Crystal; Space group; System; Method; Remark; Result
AuBe; R-3m; -; LDA; -; "density of states N(E) averaged over approximately E_F ± 0.2 eV 0.304 states/eV per atom; Voigt–Reuss–Hill shear modulus 31.26 GPa; Hill Young's modulus E_H 88.48 GPa; energy difference ΔE with respect to the P213 phase 276.1 meV atom⁻¹"
In3Al2As4Bi; R3m; -; PBE; -; density of states N(E) averaged over approximately E_F ± 0.2 eV 0.095 states/eV per atom
MgZnSSe; P4/mmm; -; r2SCAN; doubtful; density of states N(E) averaged over approximately E_F ± 0.2 eV 0.053 states/eV per atom
VWSSe3; P3m1; -; PBE; -; "density of states N(E) averaged over approximately E_F ± 0.2 eV 0.190 states/eV per atom; spin polarization around the Fermi energy -27.34 %; maximum site-projected spin moment 1.077 μB"
HfWTi3C5; R3m; -1% biaxial strain in the (0001) plane; PBE; -; "density of states N(E) averaged over approximately E_F ± 0.2 eV 0.222 states/eV per atom; E_strain 3.922 meV atom⁻¹; mean in-plane stress σ_∥ (positive = tensile) -5.868 GPa"
HfMoS4; P-6m2; -; vdW-DF2; doubtful; density of states N(E) averaged over approximately E_F ± 0.2 eV 0.136 states/eV per atom
Pb3C2Ge; P3m1; +4.5% uniaxial strain along [0001], other dimensions held; PW91; -; density of states N(E) averaged over approximately E_F ± 0.2 eV 0.296 states/eV per atom
CoZn; P-6m2; +2.25% biaxial strain in the (0001) plane, other dimensions held; PBE; -; "density of states N(E) averaged over approximately E_F ± 0.2 eV 1.157 states/eV per atom; average Fermi velocity 2.546 10⁵ m/s; spin polarization around the Fermi energy -69.70 %; maximum site-projected spin moment 1.484 μB; E_strain 12.65 meV atom⁻¹; mean in-plane stress σ_∥ (positive = tensile) 6.841 GPa"
Zr4AgCu; C2/m; +1.5% biaxial strain in the (010) plane; LDA; -; density of states N(E) averaged over approximately E_F ± 0.2 eV 0.714 states/eV per atom
Cr6Cu2CN; Fm-3m; +3.6% biaxial strain in the (111) plane; PBE; -; "density of states N(E) averaged over approximately E_F ± 0.2 eV 1.386 states/eV per atom; E_strain 23.93 meV atom⁻¹"
ordered Sn0.25Si0.25Ge0.5; R3m; -2% biaxial strain in the (0001) plane; r2SCAN; -; density of states N(E) averaged over approximately E_F ± 0.2 eV 0.056 states/eV per atom
LiPb2C4; Amm2; -; PBEsol; -; density of states N(E) averaged over approximately E_F ± 0.2 eV 0.330 states/eV per atom